Simulation summary

CuGe2Mg3Sc3(10-10) surface [P-62m], film thickness 18.1 Å / vdW-DF3-opt2 / density of states N(E) averaged over approximately EF ± 0.2 eV 0.471 states/eV per atom